First-principles data

* Si, manganese at a substitutional site (Mn(Si)), charge 0, spin 3/2, about C3v symmetry, nucleus: Si with 3 Si at 2.33 to 2.34 Å and 1 Mn at 2.42 Å, 2.42 Å from the atom with the most spin: PBEsol on HSE06 geometries (remark: may be spin-contaminated) Voronoi spin population of the atom 0.056 electrons
* 4H-SiC (P63mc), As on Si's site next to a vacancy of Si, 4H polytype, charge -1, spin 1, on the quasi-cubic site of Si and the quasi-cubic site of Si, about C1 symmetry, nucleus: Si with 4 C at 1.83 to 1.90 Å, 4.92 Å from the atom with the most spin: DFT-HSE06 Voronoi spin population of the atom 0.007 electrons, net s-electron spin within the atom's projector augmented-wave sphere -0.004 electrons, p-projected spin magnetization within the atom's PAW sphere -0.007 electrons, Nd↑ − Nd↓ in the atom's PAW sphere 0.011 electrons